First-principles data

[DFT-r2SCAN] amorphous Sn55In29Al16 oxide (remark: a learned potential made the glass): static dielectric constant = 13.8
[r2SCAN with HSE06's shift] glassy Si15.8Ge7.5Al5.5Zr5.5O65.8 (remark: a learned potential made the glass): theoretical Tauc gap = 5.80 eV, refractive index at 633 nm = 1.621